Calculated properties

At the HSE06@PBE level, a 2D slab of HfZrP₂Cl₂ (remark: doubtful) shows a VBM depth below vacuum of 6.97 eV.

At the PBEsol level, Cr2SeTe [Pmn21] (+2.4% uniaxial strain along [100], other dimensions held) shows a calculated E_g of 0.00 eV.

At the PBE+D3(BJ) level, zinc-blende ZnS shows an energy per atom referenced to the P3m1 structure of -1.12 meV/atom.

According to PBEsol, Sc₂Ti₂O₇ [C2/m] (+1.5% uniaxial strain along [100]) has a minimum optical phonon frequency ω_min at the Γ point (imaginary modes negative) of 98.40 cm^-1, a direction-averaged optical dielectric constant of 4.677 and an isotropically averaged refractive index n(λ → ∞) of 2.163.

At the PBEsol+U level, FeCoF₄ [Cmmm] (-2.4% uniaxial strain along [010]) shows a calculated E_g of 0.00 eV.

At the GFN1-xTB (tight binding) level, a 2D slab of B₂PN shows a hole eff. mass (directional harmonic avg.) of 0.333 mₑ.

According to PBE, TaNbS₅ [Cmcm] has a V/N of 34.5 Å^3/atom.

At the WC level, SnCdGe₂Sb₄ [Cm] shows a near-Fermi-level density of states (DOS, window half-width ≈ 0.2 eV) of 0.387 states/eV per atom.

According to PBEsol+SOC, a 2D slab of NbSnS₄ has a near-Fermi-level density of states (DOS, window half-width ≈ 0.2 eV) of 0.448 states/eV per atom.

At the PBEsol+U level, cubic STO [Pm3̄m] (+1.5% uniaxial strain along [001]) shows a strain energy of 2.287 meV/atom and a tension-positive uniaxial stress of 4.282 GPa.

According to PBE+U, Eu₂MnZn₄ [P4/nmm] has a formation energy from the elements of -0.10 eV per atom.

According to PBEsol, RbKAl₂Br₈ [Cmmm] has a minimum optical phonon frequency ω_min at the Γ point (imaginary modes negative) of -39.35 cm^-1, a direction-averaged optical dielectric constant of 3.580 and an isotropically averaged refractive index n(λ → ∞) of 1.892.